{"formula": "C₈H₇BrO₂", "sg": "No. 2", "case": "at 8 GPa", "xc": "r2SCAN+D4", "me* [mₑ]": 3.27}
{"formula": "Zn₂Pb₃S₅", "sg": "No. 139", "xc": "r2SCAN", "me* [mₑ]": 0.21}
{"formula": "C6H8N2O3", "sg": "C2/c", "case": "at 3 GPa", "xc": "LDA", "me* [mₑ]": 3.33}
{"formula": "r-boron nitride", "case": "at 3 GPa", "xc": "r2SCAN+rVV10", "me* [mₑ]": 0.46}
{"formula": "orthorhombic mercuric oxide", "case": "+0.75% uniaxial strain along [100]", "xc": "r2SCAN+D3(BJ)", "me* [mₑ]": 1.23}
{"formula": "C6H2B2Cl2O4", "sg": "P-1", "case": "at 2 GPa", "xc": "r2SCAN+D3(BJ)-ATM", "me* [mₑ]": 1.58}
{"formula": "ZnSr₂F₆", "sg": "No. 139", "xc": "TPSS", "me* [mₑ]": 0.55}
{"formula": "CuBiBaS₃", "sg": "No. 63", "xc": "PBEsol", "remark": "doubtful", "me* [mₑ]": 0.39}
{"formula": "C4H6N2O4", "sg": "P-1", "case": "at 2 GPa", "xc": "HSE06+D3(BJ)", "me* [mₑ]": 3.96}
{"formula": "ZnCdSr₂O₂Se₂", "sg": "No. 156", "xc": "HSE06", "me* [mₑ]": 0.22}
{"formula": "C₃H₃BrN₂S₃", "sg": "No. 11", "xc": "r2SCAN+rVV10", "remark": "doubtful", "me* [mₑ]": 3.42}
{"formula": "CdHgBeS₃", "sg": "No. 44", "xc": "r2SCAN", "me* [mₑ]": 0.18}
{"formula": "SnAlAgTe₄", "sg": "No. 82", "xc": "BEEF-vdW", "me* [mₑ]": 0.41}
{"formula": "TiZrFr₈Te₈", "sg": "No. 38", "xc": "r2SCAN", "remark": "doubtful", "me* [mₑ]": 2.91}
{"formula": "zinc zirconate", "sg": "No. 62", "xc": "PBEsol", "me* [mₑ]": 0.42}
{"formula": "AsF₄", "sg": "No. 1", "xc": "rev-vdW-DF2", "me* [mₑ]": 1.58}
{"formula": "C₂H₆S₂", "sg": "No. 19", "xc": "HSE06+D3(BJ)", "me* [mₑ]": 1.60}
{"formula": "FeNb2S6", "sg": "Cm", "case": "-0.8% uniaxial strain along [010]", "xc": "MS0", "remark": "doubtful", "me* [mₑ]": 0.51}
{"formula": "Al2Si2O7", "sg": "Fd-3m", "case": "on the lattice of Sc2Si2O7", "xc": "r2SCAN", "me* [mₑ]": 0.35}
{"formula": "Mo₂WS₆", "case": "free-standing 2D crystal, +3% biaxial strain in its plane", "xc": "PBEsol", "me* [mₑ]": 0.34}
{"formula": "CH₄N₂Se", "sg": "No. 113", "case": "+1% biaxial strain in the (001) plane", "xc": "HSE06+D3", "me* [mₑ]": 1.87}
{"formula": "cesium dichlorobromide", "sg": "No. 194", "case": "+2% biaxial strain in the (0001) plane", "xc": "GLLB-SC", "me* [mₑ]": 2.29}
{"formula": "Cr₂MgSrO₈", "sg": "No. 119", "xc": "r2SCAN", "me* [mₑ]": 1.53}
{"formula": "BiAlMg₂O₆", "sg": "No. 146", "xc": "PBEsol", "me* [mₑ]": 0.38}